Simulation summary

compound  space group  theory  ρ [g/cc]  ⟨dNN⟩ [Å]  lattice parameter a [Å]  lattice constant b [Å]  unit-cell edge length c [Å]  Y–neighbour distance averaged over the 16 closest atoms [Å]
Ir4 Sc1 Ti2 V2 Y1  C222  r²SCAN  10.07  2.621  5.920  10.34  5.931  3.278